Mn2Pd3 (I4/mmm) was studied in BLYP (remark: not the ground state; doubtful: it includes the strain energy of another functional's geometry), where its formation enthalpy equals -0.25 eV per atom.